First-principles data

Calculations on the Si–O cleavage reaction Si(CH3)(OH)2–OSiH3 + HF + H3PO4 in water (cluster model of low-k OSG) (3 extra explicit H2O, [preassociated etchant] = 1 M, associative mechanism) with PBE0-D3(BJ)/SMD//B3LYP-D4 (remark: this method missed its lab check) yield a largest free energy barrier at 25 °C measured from the reactants or any preceding minimum of 65.6 kJ mol⁻¹ and a base-10 logarithm of the per-bond Eyring rate in s⁻¹ at 25 °C and a pre-associated etchant concentration of 1 mol L⁻¹ of 1.3. Calculations on an ordered monolayer of the amine C4H11N (R-NH2 → RNH2*, R = butyl) on bare monoclinic HfO2(-111) substrate with optB88-vdW on rev-vdW-DF2 geometries (remark: this kind of calculation missed its lab check) yield a most favorable packing density by energy per molecule (2.29 or 4.58) of 2.29 molecules/nm². Calculations on copper(335) [Fm-3m] (vicinal to (111), no surface reconstruction) with DFT-PBEsol (remark: not checked against measurements) yield a work function φ of 4.69 eV. As measured, Cu (Fm-3m) has a work function of 4.65 eV (clean metal electrode). With r²SCAN ΔSCF, we obtain for InGaZnO4 in a low-density amorphous state at 4.75 g/cm³ (defectless) (remark: such values missed their lab check; a learned potential made the glass) a change in the mean binding-energy difference O 1s less In 3d (relative to crystalline In2O3, highest of 8 quenched samples) of 0.21 eV, a spread (1 SD) of the change in the mean O 1s − In 3d core-level binding energy separation among 8 quenched structures of 0.07 eV, a change in the mean binding-energy difference O 1s less Zn 2p (relative to crystalline ZnO, mean over 8 quenched samples) of -0.35 eV, a change in the mean binding-energy difference O 1s less Zn 2p (relative to crystalline ZnO, lowest of 8 quenched samples) of -0.46 eV, a change in the mean binding-energy difference O 1s less Zn 2p (relative to crystalline ZnO, highest of 8 quenched samples) of -0.22 eV and a spread (1 SD) of the change in the mean O 1s − Zn 2p core-level binding energy separation among 8 quenched structures of 0.09 eV. Calculations on a pair of neutral Mn and Rh atoms in vacuum (lowest potential curve found, separated-atom asymptote set to zero) with scalar-relativistic ωB97M-V (remark: not checked against measurements) yield an interaction energy at a separation of 1.2 Å of 38.24 eV, an interaction energy at a separation of 1.3 Å of 22.63 eV, an interaction energy at a separation of 1.4 Å of 13.56 eV, an interaction energy at a separation of 1.5 Å of 7.934 eV, an interaction energy at a separation of 1.6 Å of 4.114 eV and an interaction energy at a separation of 1.8 Å of 0.474 eV. With r²SCAN + spin-orbit coupling, we obtain for Nb3Te4 [P63/m] (at the r2SCAN equilibrium geometry) (remark: without dispersion, so weakly bound layers or chains may lie too far apart) a ρ₀λ product along a (constant mean free path approximation) of 400 ×10⁻¹⁶ Ω m², a ρ₀λ product along c (constant mean free path approximation) of 17.6 ×10⁻¹⁶ Ω m² and a ratio λ/⟨σ⟩ of mean free path to direction-averaged conductivity (constant λ) of 48.6 ×10⁻¹⁶ Ω m². With B3LYP-D4/C-PCM, we obtain for the silicon nitride wet-etch step in which aqueous H3O⁺ breaks the Si-N bond of the model cluster Si(NH2)F2-N(SiH3)2 by acid hydrolysis (extra explicit waters: 3, etchant: 1 M, mechanism: associative) (remark: this method missed its lab check; ωB97M-V's Si-N barriers are far below those from measured etch rates) a ΔG(lower → upper point) at T = 25 °C using the barrier-determining pair from ωB97M-V of 40.1 kJ mol⁻¹. With PBEsol on r²SCAN geometries, we obtain for Li_i in CDO (SiCOH), CH3/Si = 2/3 (charge state +1, averaged over cells) (remark: not checked against measurements; the glass is a bond-switching model) a diffusion barrier for 10 Å of travel starting at the global-minimum site of 0.82 eV. Calculations on an N-Si2Ga dangling bond near the polar GaN/Si3N4 interfaces (1.5 Å into the amorphous Si3N4 from interface 1, the Ga face, (0001), of GaN against Si3N4, total charge 0, reaction: N-H + H′2 → N-H′ + HH′) with hybrid DFT (HSE06) (remark: one path at one site in one model; not checked against measurements) yield an energy barrier from the initial state to the transition state of 1.47 eV, an energy of the transition state relative to the final state of 1.47 eV and a ΔE_rxn of 0.00 eV. Calculations on an Al atom (in C2H6Al; bonded to 2 C, and to 2 N of the surface) of the adsorbed product of the step N-H* + AlMe3 → N-AlMe2* + CH4 on NH2/H-terminated AlN(10-10) (one NH2 on each top-layer Al, one H on each top-layer N) (1.08 nm⁻² coverage) with PBEsol ΔSCF on r²SCAN+rVV10 geometries (remark: its lab check passed, but had no case like this; the product may have lower forms) yield an Al 2p3/2 BE shift from the substrate signal of -0.18 eV. With HSE06 on r²SCAN+rVV10 geometries, we obtain for a free-standing (110) film of 8 cation layers cut from monoclinic (P21/c) ZrO2 (with 1 × (O added as a peroxide) on each face per 39 Å² cell) (remark: not checked against measurements; the k-mesh can miss a band edge) an electron affinity measured from the bulk EC to the mean of the two surface vacuum levels of 2.03 eV. With ωB97X-D3(BJ), we obtain for the gas-phase reaction Si(CH3)3(NHSi(CH3)3) + Si(OH)3(Si(OH)3) → Si(CH3)3(Si(OH)3) + Si(CH3)3(NHSi(OH)3) (second reactant: a molecular model of an oxygen vacancy, which is an Si-Si bond; surface modeled: silica) a Si-Si distance (new bond in the first product) of 2.32 Å, a Si-Si Mayer bond order (new bond in the first product) of 0.89, a partial charge on the reaction-site silicon of the first product (Hirshfeld) of 0.29 e, a length of the newly formed Si–N bond in the second product of 1.70 Å, a Mayer bond order of the second product's new silicon–nitrogen bond of 1.16 and a q(Si) (Hirshfeld, reaction site, second product) of 0.54 e. With optB88-vdW//rev-vdW-DF2, we obtain for C2H6* → 2 CH3* on Si-terminated NiSi2(111) (remark: not checked against measurements) an energy change of the surface reaction, each species adsorbed on its own of -1.00 eV. Calculations on Sb on Be's site in wurtzite BeO [P63mc] with DFT (r2SCAN) yield a number of unpaired electrons in the +3 charge state of 0.0, a number of unpaired electrons in the +2 charge state of 1, a number of unpaired electrons in the +1 charge state of 0.0, a number of unpaired electrons in the 0 charge state of 1, a number of unpaired electrons in the -1 charge state of 0.0 and a number of unpaired electrons in the -2 charge state of 1. With ωB97M-V//ωB97X-D3(BJ), we obtain for gaseous P(SH) (name: (sulfanyl)phosphorus) (remark: a ground state's spin is unsure) a ground-state spin multiplicity (2S + 1) of 3. Calculations on a 6-atom Ti cluster on monolayer h-BN (unreacted with the surface) with HSE06+D3(BJ)//r²SCAN+rVV10 (remark: the same calculation in r2SCAN+rVV10 missed its lab check; the program warned about an electronic state) yield an energy of the heaped or upright form less the flat-lying form of -0.60 eV. With LC-ωPBE-D3(BJ)/SMD//B3LYP-D4, we obtain for the aqueous reaction with reactants H2O and Ge(OH)(GeH3)3 and products GeH4 and Ge(OH)2(GeH3)2 (1 molar in pure water, molecules treated as undissociated, explicit solvent omitted) (remark: checked against only a few measurements) a ΔG at 25 °C of -7.6 kJ mol⁻¹. Calculations on O_i defect in amorphous In-Ga-Zn oxide, cation ratio In:Ga:Zn = 2:1:2 (charge 0, as a peroxide ion, with O bonded to Zn at 1.99 Å, Zn at 2.05 Å, and O bonded to Ga at 2.10 Å, In at 2.24 Å, Zn at 2.25 Å) with DFT (r2SCAN) (remark: a learned potential made the glass) yield a bond length d(O-O) of 1.473 Å, a highest local vibrational mode frequency of the defect (harmonic, frozen host) of 896 1/cm and an average Bader effective charge of the O in question of -0.71 e. Calculations on an inhibitor layer of trimethylamine (bound by NMe3 → C3H8N* + ½ H2) on pristine TiN(100) (1.78 nm² supercell) with r²SCAN+rVV10 (remark: this method missed its lab check on layers' densities and losses; its electronic state is in doubt; this layer may not form) yield a reaction energy per molecule for raising the grafting density from 0 to 0.6 nm⁻² of -0.42 eV, a reaction energy per molecule for raising the grafting density from 0.6 to 1.1 nm⁻² of -0.48 eV, a reaction energy per molecule for raising the grafting density from 1.1 to 1.7 nm⁻² of -0.49 eV, a reaction energy per molecule for raising the grafting density from 1.7 to 2.2 nm⁻² of -0.53 eV, a reaction energy per molecule for raising the grafting density from 2.2 to 2.8 nm⁻² of -0.36 eV and a reaction energy per molecule for raising the grafting density from 2.8 to 3.4 nm⁻² of 0.53 eV. Calculations on an O atom (bonded to 1 In and 2 Ga at 1.84 to 2.12 Å) (the lower in coupling of 2 such) in amorphous In-Ga-Zn-O (In:Ga:Zn = 2:2:1) (pristine, quenched model 4) with r²SCAN with semicore states (remark: such values missed their lab check; a learned potential made the glass) yield a nuclear quadrupole coupling constant C_Q of ¹⁷O of 5.59 MHz. With detailed balance with unit sticking on rev-vdW-DF2, we obtain for SiI3OH on tetragonal WSi2(112) with Si termination (remark: this method missed its lab check on binding energies) a log10 of the rate constant for desorption in s⁻¹ at 200 °C of 10.0, a log10 of the rate constant for desorption in s⁻¹ at 300 °C of 11.3 and a log10 of the rate constant for desorption in s⁻¹ at 400 °C of 12.3. Calculations on a free-standing 2.32 nm thick (110) film of rhodium aluminide [Pm-3m] (11-atomic-layer-thick film) with RPBE on rescaled r²SCAN geometries yield a g(EF), electronic density of states per atom at the Fermi level of 0.278 states/(eV atom). Calculations on a free-standing α-Ga2O3(01-12) slab (corundum, R-3c) with 8 cation layers (reference cell for hkl: 5.0 × 5.0 × 13.4 Å, adsorbate loading per face: 1 H2O per 27 Å²) with one-shot HSE06 on r²SCAN+rVV10 orbitals and geometries (remark: not checked against measurements; sensitive to the arrangement of H; the k-mesh can miss a band edge) yield an energy from the valence band maximum to the vacuum level (average of both surfaces) of 7.58 eV, a mean electron affinity of the two faces of 3.25 eV and a theoretical band gap Eg (counting any surface states) of 4.32 eV. Calculations on a Si vacancy near the pseudomorphic Si0.75Ge0.25/Si(001) interface (0.7 angstroms inside the Si0.75Ge0.25 from interface 1, at a site with 1 Ge and 3 Si bonds) with TASK (remark: one site in one model; the same calculation in HSE06 missed its lab check) yield an effective electron correlation energy, U_eff, of the defect in charge state +1 of 0.06 eV, an effective electron correlation energy, U_eff, of the defect in charge state 0 of 0.60 eV and an effective electron correlation energy, U_eff, of the defect in charge state -1 of 0.15 eV. Calculations on the band of the symmetric Ge-H stretch of GeH3 bonded to Si (2 modes per cell) at the reacting site after the step Ge2H6(g) → GeH3* + GeH3* (at the two atoms of one dimer (bare Si and bare Si)) on (001) face of silicon (2×1 structure, rest of the surface covered with H) (cell area 2.4 nm²) with r²SCAN+rVV10 (remark: the product may have lower forms) yield an intensity-weighted band centre (harmonic) of 2120 1/cm, a 0→1 transition wavenumber (Morse oscillator estimate) of 2042 1/cm and a harmonic frequency of the deuterated isotopologue (D replacing H) of 1502 1/cm. With DFT-PBEsol, we obtain for a single Rh adatom on Rh(111) with a quarter monolayer of C (remark: the added element's arrangement is assumed) a shortest distance to an C atom at the transition state of the lowest-barrier hop of 1.79 Å, a vertical distance above the clean surface's outermost atom at the saddle of the minimum-barrier hop of 1.23 Å, a net atomic charge from Bader analysis at the saddle of the easiest hop of 0.27 e and an unsigned Hirshfeld spin moment of the adatom in the transition state for the easiest hop of 0.00 μ_B. Calculations on the TiBr4·(CH3)3CNH2 adduct preceding gas-phase protolysis to Ti((CH3)3CNH)Br3 and HBr (spin singlet) with PW6B95-D3(BJ)//ωB97X-D3(BJ) (remark: not checked against measurements) yield a relative enthalpy at 298 K (vs. separated reactants) of -62.3 kJ mol⁻¹. With DFT (r2SCAN), we obtain for an O atom (bonded to 2 In and 3 Zn; 3.34 Å from the defect) at an O vacancy (charge +2; the missing O was bonded to 3 In and 2 Zn; nearest metals Zn at 2.2 Å, In at 2.4 Å, In at 2.4 Å, Zn at 2.4 Å and In at 2.6 Å) in amorphous In-Zn oxide (In:Zn = 1:2) (remark: such values missed their lab check; a learned potential made the glass) a nuclear quadrupole coupling constant C_Q of ¹⁷O of 2.18 MHz and an EFG asymmetry parameter η of 0.51. Calculations on an O vacancy in a stack of monoclinic HfO2(010) between TiN(001) electrodes with 3.7 more O per nm² (2.0 Å from the electrode's outer plane at interface 2, at a site bonded to 2 Hf + 1 Ti, 9.4×10¹³ per cm²) with DFT-PBEsol (remark: one site in one model; the defect moves or rebonds away from this site; includes another atom's leaving its site; includes a wider rearrangement of the stack; not checked against measurements) yield a defect formation energy for electrons exchanged with the electrode Fermi level, with respect to O2 molecules of 3.49 eV, an energy to scavenge this O into the electrode by exchange with an inner N, which moves towards or into the interface (ΔE < 0 favourable) of 4.09 eV, a scavenging energy for moving this site's O into an existing N vacancy in the electrode (negative = favourable) of -0.57 eV and a relocation energy of oxygen from this site to the nearest interface (negative if favorable) of 1.37 eV. With DFT (r2SCAN), we obtain for the point defect Nb(Si) in β-trisilicon tetranitride [P63/m] (spin-polarized, total moment 0 μB at charge state -3 and 1 μB at charge state -4, not the lowest-energy structure but a metastable one at charge state -3) (remark: one charge is never the lowest (negative U); an unsure charge correction; this method missed its lab check) a (3-/4-) transition level above the valence band of 4.37 eV and a (3-/4-) transition level below the conduction band of 0.62 eV. Calculations on a pair of neutral Br and Os atoms in vacuum (lowest-energy state found, ratio of the interatomic potential to the unscreened nuclear repulsion) with scalar-relativistic r²SCAN (remark: not checked against measurements; lacks spin-orbit coupling, which matters here) yield an interatomic screening function at 1.1 Å separation of 0.00383, an interatomic screening function at 1.2 Å separation of 0.00261, an interatomic screening function at 1.3 Å separation of 0.00176, an interatomic screening function at 1.4 Å separation of 0.00117, an interatomic screening function at 1.5 Å separation of 0.000749 and an interatomic screening function at 1.6 Å separation of 0.000436. With DFT-PBEsol, we obtain for SrTiO3 in its perovskite form ((001) film clamped to the lattice of SrVO3, space group I4cm, pseudocubic axes a ≤ b, single domain at 0 K and fixed strain) (remark: the same calculation in r2SCAN+rVV10 missed its lab check; the cell is polar, so this may be a frozen ferroelectric's response; omits the quantum motion that keeps real SrTiO3 non-polar) an average static permittivity ⟨εs⟩ of 96.8, a zero-frequency dielectric constant for E ⊥ film plane of 51.5, a static κ along the a axis of 120, a static dielectric tensor component εbb of 120 and a static dielectric constant along c of 51.5.